{"compound": "CaHfIr", "space_group": "P4/nmm", "system": "Ti substituting for Hf, 1 in 8", "method": "r2SCAN-L", "remark": "doubtful: it includes the strain energy of another functional's geometry", "substitution energy E_sub [eV]": 0.22}
{"compound": "Zr4CN3", "space_group": "P-1", "system": "neutral C-on-N antisite (site 3 of 3), 32-atom cell", "method": "PBEsol", "DOS within ~0.4 eV of EF [states/eV per atom]": 0.274}
{"compound": "SrNiGe₂", "space_group": "Cmcm, orthorhombic", "system": "(001) surface plane, film 4.2 angstroms in thickness", "method": "SevenNet-l3i5 (machine-learned potential)", "surface energy per unit area [J/m^2]": 0.66}
{"compound": "Zr₁₂AlGaO₂", "space_group": "R3̄, rhombohedral", "method": "SevenNet-0 (machine-learned potential)", "volume per atom [Å³ per atom]": 20.0}
{"compound": "CaB₂S₄", "space_group": "Cc, monoclinic", "system": "neutral antisite B on the S sublattice (B_S) (site 2 of 4), 42 atoms per supercell", "method": "r2SCAN", "total magnetization of the cell [Bohr magnetons]": 1}
{"compound": "Sc₃AgIn₂", "space_group": "P3̄m1, trigonal", "method": "MS-PBEl", "DOS within ~0.4 eV of EF [states/eV per atom]": 0.741}
{"compound": "CaPt4Ge2", "space_group": "P42/mnm", "method": "TM", "DOS within ~0.4 eV of EF [states/eV per atom]": 0.427}
{"compound": "TlMnAlF₆", "space_group": "P312, trigonal", "system": "neutral Tl interstitial (Tlᵢ), 27-atom cell, μi = μi(pure element)", "method": "r2SCAN+rVV10", "defect formation energy [eV]": 2.05}
{"compound": "Hf₃MoRu₂", "system": "(110) thin film, thickness of about 11 Å, with substitution of the outermost Ru by Fe", "method": "PBEsol", "calculated band gap [eV]": 0.00}
{"compound": "Al₂SSe₂", "space_group": "I4₁md, tetragonal", "system": "neutral vacancy on the Al sublattice (V_Al), 30-atom cell, μi = μi(pure element)", "method": "rev-vdW-DF2", "remark": "doubtful: it includes the strain energy of another functional's geometry", "defect formation energy [eV]": 3.60}
{"compound": "BaSr2Ag6", "space_group": "P6/mmm", "method": "r2SCAN", "unit-cell parameter a [angstrom]": 8.288, "lattice constant c [angstrom]": 4.195}
{"compound": "CdZn₂S₂Se", "space_group": "R3m, rhombohedral", "system": "(112̄0) surface plane, film 9.8 angstroms in thickness", "method": "HSE06", "calculated band gap [eV]": 2.72}
{"compound": "Sc₂AgGa", "space_group": "P4/mmm, tetragonal", "system": "neutral vacancy on the Ga sublattice (V_Ga), 32 atoms per supercell", "method": "vdW-DF2", "DOS within ~0.4 eV of EF [states/eV per atom]": 0.936}
{"compound": "SrIn₄Ga₃", "space_group": "P4/mmm, tetragonal", "system": "neutral vacancy on the Sr sublattice (V_Sr), 32-atom cell, μi = μi(pure element)", "method": "PET-OMAD-S (machine-learned potential)", "defect formation energy [eV]": 2.21}
{"compound": "TaNb2Mo3", "space_group": "P4/mmm", "method": "PBEsol", "incompressibility [GPa]": 238}
{"compound": "AlN", "space_group": "Fm-3m", "system": "Ag substituting for Al, 1 in 27", "method": "GAM", "remark": "doubtful: the moment doesn't fit the electron count, so bands are partly filled on this k-mesh", "total magnetization of the cell [Bohr magnetons]": 1.552, "largest local spin magnetic moment μ_spin [Bohr magnetons]": 0.394}